Simulation summary

| Compound | Space group | Theory | Magnetic moment [μB/atom] |
|---|---|---|---|
| Fe3PtCo2 intermetallic | Cmmm, no. 65 | DFT (PBEsol) | 1.87 |